First-principles data

Within DFT-HSE06, C14 TaCr2 (r2SCAN structure) is found to have a mean Fermi velocity vF of 4.03 ×10⁵ m/s.
Within transition-state theory on HSE06-D3(BJ)//r2SCAN+rVV10, the reaction N-H* + Ru(EtCp)2 → N-Ru(EtCp)* + EtCpH (Ru(EtCp)2 = bis(ethylcyclopentadienyl)ruthenium) at a full inhibitor layer of CF3COOH (bound by CF3COOH + NH2* → C2O2F3* + NH3; 3.4 per nm²), less one molecule per cell, on non-crystalline Si3N4 with 4.3 surface NH2 and 4.3 surface NH per square nanometer (1.16 nm² cell, gas at 10 Pa) (remark: not checked against measurements; its edge-sharing tetrahedra may be unusually reactive; one patch of a glass that a learned potential made; the slab has a lower form; with estimated vibrations) is found to have an Arrhenius activation energy of the reaction from the adsorbed state at 250 °C of 3.16 eV, a common logarithm of the forward reaction rate coefficient (per second, from the adsorbed state) at 250 °C of -17.5, a log10 of the rate constant of the reverse reaction in s⁻¹ at 250 °C of 7.4, an Arrhenius activation energy for product desorption into the gas phase at 250 °C of 0.71 eV, a log10 k_des (k_des in s⁻¹) for the gaseous product at 250 °C of 11.5 and a log10 of the reactive sticking probability at 250 °C of -29.0.
one W atom filling a single Ta vacancy 1.2 Å beneath the Si-terminated (10-12) facet of TaSi2 was studied in r2SCAN+rVV10 on rescaled rev-vdW-DF2 geometries (remark: the same calculation in rev-vdW-DF2 missed its lab check on pure metals), where its W_Ta defect formation energy with chemical potentials from solid W and solid Ta equals 0.64 eV and its impurity segregation energy, E(this site) − E(same site type 4.2 Å deep) equals -0.01 eV.
the gas-phase dissociative electron attachment e⁻ + SnMeEt → SnEt + CH3⁻ was studied in PBE0-D3(BJ)//ωB97X-D3(BJ) (remark: not checked against measurements), where its thermochemical onset at 0 K equals 2.38 eV.
An O atom (bonded to 1 In and 2 Ga; 2.80 Å from the defect) at interstitial H (charge -1; as a hydroxyl; nearest metals Ga at 2.4 Å, Ga at 2.6 Å, Zn at 2.6 Å, In at 2.7 Å and In at 2.8 Å) in amorphous In-Ga-Zn oxide (In:Ga:Zn = 5:1:3) was studied in DFT-r2SCAN (remark: such values missed their lab check; a learned potential made the glass; it may ionize in a larger cell; metals trap two of the electrons, and in HSE06 such forms are almost never as stable as charge +1; includes a lasting rearrangement of the glass), where its ¹⁷O quadrupolar coupling constant C_Q equals 4.26 MHz and its η (EFG) equals 0.46.
Within rev-vdW-DF2, the reaction SiF2I* → SiFI* + F* on Si-terminated ZrSi2(021) (axes c < a < b) (remark: this method missed its lab check) is found to have an ETS − EIS, with the adsorbed reactant as initial state of 0.87 eV.
A surface Hf atom (bonded to 6 O, and to N of the adsorbate; 0.9 Å below the adsorbate-free surface's top heavy atom) beside the adsorbed product of the step O-H* + Hf(NEtMe)4 → O-Hf(NEtMe)3* + HNEtMe on hydroxylated (001) face of monoclinic-phase HfO2 bearing 7.6 bridging OH groups per square nanometer (coverage 0.95 per nm²) was studied in r2SCAN ΔSCF on r2SCAN+rVV10 geometries (remark: its lab check passed, but had no case like this; the product may have lower forms; less sure for a transition metal in a compound), where its Hf 4f7/2 binding energy shift relative to the substrate peak equals -0.04 eV, its initial-state component of the Hf 4f7/2 binding energy shift with respect to the substrate line equals -0.07 eV and its final-state component of the Hf 4f7/2 CLS (referenced to the substrate line) equals 0.03 eV.
the third intermediate in the aqueous cleavage of the Si-N bond of Si(OSiH3)(NH2)2-NHSiH3 (a cluster model of silicon oxynitride) by HF (3 further explicit waters, etchant at 1 mol/L, associative path; at this point: adduct) was studied in B3LYP-D4/C-PCM, where its silicon–nitrogen separation along the bond to the leaving group equals 1.918 angstrom, its new-bond length d(Si–F) equals 1.708 angstrom and its new bond–leaving group bond angle equals 179 deg.
An O atom (bonded to 1 In and 2 Ga; 2.84 Å from the defect) at an O vacancy holding one H (charge +1; as H on metal; the missing O was bonded to 2 In and 2 Zn; nearest metals In at 2.0 Å, Zn at 2.2 Å, In at 2.3 Å, Zn at 2.6 Å and In at 3.4 Å) in amorphous InGaZnO_x (In/Ga/Zn molar ratio 4/2/3) was studied in HSE06 on r2SCAN geometries (remark: such values missed their lab check; a learned potential made the glass), where its ¹⁷O quadrupolar coupling constant C_Q equals 6.08 MHz.
Within DFT-r2SCAN, an O atom (bonded to 3 Ga; 3.20 Å from the defect) at an O vacancy holding one H (charge +1; as H on metal; the missing O was bonded to 3 Ga; nearest metals Ga at 1.7 Å, Ga at 2.5 Å, Ga at 2.6 Å, Ga at 3.6 Å and Ga at 3.6 Å) in a-Ga2O3 (remark: not checked against measurements; a learned potential made the glass; includes a lasting rearrangement of the glass; without the cell's charged background, about 0.2 eV higher per unit of positive charge; with the core hole its sign may differ) is found to have an initial-state chemical shift of the O 1s binding energy from its mean in the defect-free film of 0.13 eV and an O 1s BE shift (initial state only, same atom, defective minus pristine) of 0.11 eV.
Within transition-state theory on rev-vdW-DF2//r2SCAN+rVV10, the reaction HfCp(OMe)3 → Hf(OMe)3* + C5H5* (HfCp(OMe)3 = (cyclopentadienyl)trimethoxohafnium) on bare W(110) slab (1.13 nm² cell, gas at 10 Pa) (remark: this method missed its lab check on sticking probabilities; the product can fall back, so it assumes a further step that takes 1 s; with estimated vibrations) is found to have a log10(r_net / s⁻¹) per site at 150 °C, competing reactions neglected of -2.1, a log10(r_net / s⁻¹) per site at 250 °C, competing reactions neglected of 0.8, a log10(r_net / s⁻¹) per site at 350 °C, competing reactions neglected of 2.3 and a log10(r_net / s⁻¹) per site at 450 °C, competing reactions neglected of 2.2.
Within HSE06 on r2SCAN+rVV10 geometries, Pbcn-phase HfO2 with In substituting 12.5% of the cations, compensated by O vacancies at 3.12% of O sites (stress-free, one quasi-random Hf28In4O62 cell) (remark: not checked against measurements) is found to have a highest occupied electronic level measured from that of the polar Pca2_1 structure, with energies lined up at the anions of -0.37 eV and a conduction band edge relative to that of the polar Pca21 phase, with levels aligned at the anions of -0.72 eV.
Within r2SCAN on HSE06 geometries, a Re substitutional on Si in α-quartz SiO2 (space group P3221) (charge -1, spin 2, about C2 symmetry, nucleus: O with 2 Si at 1.59 to 1.62 Å, 3.55 Å from the atom with the most spin, mean of 2 alike) (remark: the ground state is unsure; in a test radical the isotropic part was over 25% off the all-electron value) is found to have an a_iso(¹⁷O) of -0.90 MHz and a ¹⁷O anisotropic hfi parameter (A∥ − a)/2 of -0.23 MHz.
Within r2SCAN+rVV10, HfCl4 adsorbed on a full inhibitor layer of butanethiol (bound by BuSH → C4H9S* + ½ H2; 5.4 per nm²) on bare Pt(111) slab (1.67 nm² cell) is found to have a closest Hf···H contact, Hf of the molecule to H of an inhibitor of 2.86 angstrom, a z-position of the precursor Hf relative to the top heavy atom of the undisturbed layer of 2.6 angstrom and a Bader net charge of the adsorbate of 0.00 e.
CH2CH_ads on molybdenum (111) was studied in rev-vdW-DF2, where its d(C_ads–Mo_surf), shortest equals 2.13 angstrom, its d(H_ads–Mo_surf), shortest equals 2.15 angstrom, its largest C-H bond length inside the adsorbate equals 1.14 angstrom and its carbon–carbon bond length in the adsorbate equals 1.44 angstrom.
the reaction CH3C(CH)CH* → CH3C(C)CH* + H* on Al/Sc-terminated Al3Sc(111) was studied in harmonic transition-state theory on RPBE//rev-vdW-DF2, where its log10 kf(200 °C) in s⁻¹ equals -1.4, its log10 kf(300 °C) in s⁻¹ equals 1.2, its log10 kf(400 °C) in s⁻¹ equals 3.0 and its 300 °C reverse rate constant per site at unit coverages, log10(k/s⁻¹) equals 5.2.
the wet-etch step in which H3PO4 in water breaks the V-O bond of the V2O5 cluster model VO(OH)2-OVO(OH)2 (3 further explicit waters, etchant at 1 mol/L, an alternative to the lowest path found, a path on which the metal first binds the new group) was studied in ωB97M-V/SMD//B3LYP-D4 (remark: this method missed its lab check; the metal has fewer neighbors than in many solids, so may react far more easily than its film; the metal may hold too few waters; ωB97M-V's barriers on metals are below measured ones; forms with a further bridge, which can be much lower, were left out), where its Gibbs free energy barrier at 25 °C (largest rise from the reactants or any preceding minimum) equals 51.6 kJ mol⁻¹.
LuNiAl (space group P-62m) (r2SCAN structure) was studied in DFT-HSE06, where its mean Fermi velocity vF equals 6.04 ×10⁵ m/s.
a vacant O site with 2 hydrogen atoms introduced, located close to where amorphous Al2O3 meets the (001) face of bixbyite In2O3 (0.0 Å into the bixbyite In2O3 from interface 1) was studied in DFT-HSE06 (remark: one site in one model; the passivant doesn't stay bonded at the defect; its depth differs with its charge), where its total spin magnetization in charge state +3 equals 1 μB and its Hirshfeld spin on the main spin-bearing atom, Al, q = +3 equals 0.24 μB.
Within r2SCAN+SOC, CaPdAl (space group Pbcm) (r2SCAN structure, axes c < a < b) is found to have a mean Fermi velocity vF of 6.04 ×10⁵ m/s.
Within DFT-HSE06, dangling bond on a silicon atom with two Si and one O nearest neighbors, in the vicinity of the Al2O3/Si(001) interface (0.6 Å into the Si from interface 1, the upper (001) face of Si against Al2O3, total charge 0, reaction: Si-H → bare Si + H in a nearby bond) (remark: one path at one site in one model; this method missed its lab check) is found to have a forward activation energy of 2.92 eV, a reverse reaction barrier of 0.78 eV and a ΔE = E_final − E_initial of 2.14 eV.
An O atom (bonded to 2 In, 1 Ga and 1 Zn; 2.70 Å from the defect) at an O vacancy (charge +2; the missing O was bonded to 2 In, 1 Ga and 1 Zn; nearest metals In at 2.0 Å, Zn at 2.1 Å, Ga at 2.3 Å, In at 2.8 Å and In at 2.8 Å) in a-InGaZnO4 model prepared by cooling at 3 K/ps was studied in HSE06 on r2SCAN geometries (remark: such values missed their lab check; a learned potential made the glass; includes a lasting rearrangement of the glass), where its ¹⁷O quadrupolar coupling constant C_Q equals -1.57 MHz.
Within rev-vdW-DF2, the reaction Ta(Cp)* → Ta* + (Cp)* on N-terminated ε-TaN(10-11) (remark: this method missed its lab check; the saddle has no imaginary mode on a rigid slab) is found to have an ETS − EIS, with the adsorbed reactant as initial state of 3.01 eV.
Within PBEsol + Boltzmann transport with electron-phonon scattering, L12 Al3Lu (space group Pm-3m) (remark: the same calculation in r2SCAN missed its lab check on Hall coefficients for a constant mean free path) is found to have a weak-field ordinary Hall coefficient at 295 K of -2.24 ×10⁻¹⁰ m³/C and a phonon-limited Hall mobility μH at 295 K of 30 cm2/V·s.